DFT results

| Compound | Symmetry | Case | Theory | Remark | Result |
|---|---|---|---|---|---|
| Ag2Al2SeS3 | C2, monoclinic | substitutional vanadium impurity at the Al site | r2SCAN with HSE06 band edges | - | ε(+/2+) − Ev 0.18 eV; Ec − ε(+/2+) 2.73 eV; ε(0/+) − Ev 0.89 eV; Ec − ε(0/+) 2.03 eV; ε(-/0) − Ev 2.58 eV; Ec − ε(-/0) 0.34 eV |
| zircon-type ZrSiO4 | - | Al-N pair (Al_Si–N_O) | HSE | - | ε(2-/-) − Ev 3.11 eV; Ec − ε(2-/-) 3.34 eV |
| CaGeSiO5 | C2/c, monoclinic | substitutional Fe impurity at the Ge site (Fe_Ge) | HSE | - | ε(0/+) − Ev 0.39 eV; Ec − ε(0/+) 5.33 eV; ε(-/0) − Ev 1.73 eV; Ec − ε(-/0) 3.99 eV; ε(2-/-) − Ev 4.61 eV; Ec − ε(2-/-) 1.11 eV |
| wurtzite aluminum nitride | P63mc, hexagonal | S-Y pair (S_N–Y_Al) | HSE | at or just beyond a band edge in HSE06 | ε(-/0) − Ev 5.61 eV; Ec − ε(-/0) -0.01 eV |
| Ge3N4 | P31c | O on N's site, site 6c at 0.0 0.68 0.04 | HSE | - | ε(-/+) − Ev 3.26 eV; Ec − ε(-/+) 0.54 eV |
| low quartz (silica) | - | Hf-O pair (Hf_Si–O_i) | HSE | Hf_Si–O_i(+1) is lower with its parts further apart | ε(+/2+) − Ev 1.16 eV; Ec − ε(+/2+) 6.63 eV; ε(0/+) − Ev 1.42 eV; Ec − ε(0/+) 6.36 eV |
| La2AgP2O | C2/m, monoclinic | vacancy on the Ag sublattice (V_Ag) | r2SCAN with HSE06 band edges | - | ε(-/0) − Ev 0.01 eV; Ec − ε(-/0) 0.56 eV |
| ferroelectric orthorhombic hafnium oxide | - | Ag interstitial (Ag_i) | DD-RSH-CAM | further charges may be stable | ε(2+/3+) − Ev 1.20 eV; Ec − ε(2+/3+) 5.99 eV; ε(+/2+) − Ev 1.87 eV; Ec − ε(+/2+) 5.31 eV; ε(-/+) − Ev 5.20 eV; Ec − ε(-/+) 1.98 eV |
| CdBe2Se3 | Fdd2, orthorhombic | substitutional Al impurity at the Be site (Al_Be), site 8a at 0 0 0.5 | DD-RSH-CAM | further charges may be stable | ε(-/+) − Ev 3.27 eV; Ec − ε(-/+) 0.58 eV |
| Sr2GaSiP | P21/m, monoclinic | P-on-Si antisite defect (P_Si) | r2SCAN+rVV10 with HSE06 band edges | further charges may be stable | ε(0/+) − Ev 0.43 eV; Ec − ε(0/+) 0.01 eV |
| Sr5CaAl2O8F2 | Fmm2, orthorhombic | vacancy on the F sublattice (V_F) | r2SCAN with HSE06 band edges | - | ε(0/+) − Ev 3.49 eV; Ec − ε(0/+) 2.50 eV; ε(-/0) − Ev 4.82 eV; Ec − ε(-/0) 1.18 eV |
| HfZr3O8 | I-42m | Al on Zr's site, site 2b at 0 0 0.5 | r2SCAN with HSE06 band edges | - | ε(2+/3+) − Ev 0.93 eV; Ec − ε(2+/3+) 4.90 eV; ε(+/2+) − Ev 1.11 eV; Ec − ε(+/2+) 4.71 eV; ε(-/+) − Ev 1.39 eV; Ec − ε(-/+) 4.44 eV |
| Bi2Se2S | R3m | F on Se's site, site 3a at 0 0 0.39 | r2SCAN+rVV10 with HSE06 band edges | - | ε(0/+) − Ev 1.11 eV; Ec − ε(0/+) 0.00 eV |
| bixbyite indium oxide | - | Zn-F pair (Zn_In–F_i) | PBE0 | Zn_In–F_i(0) can rearrange into a lower defect; the host may rearrange around Zn_In–F_i(0); Zn_In–F_i can rearrange into a lower defect | ε(-/0) − Ev 1.29 eV |
| BeCdSi2P4 | I-4, tetragonal | substitutional Li impurity at the Cd site (Li_Cd) | DD-RSH-CAM | - | ε(-/0) − Ev 0.05 eV; Ec − ε(-/0) 2.04 eV |
| Ba2(BO3)Br | P-3m1, trigonal | substitutional F impurity at the O site (F_O) | r2SCAN with HSE06 band edges | further charges may be stable | ε(0/+) − Ev 3.79 eV; Ec − ε(0/+) 1.10 eV |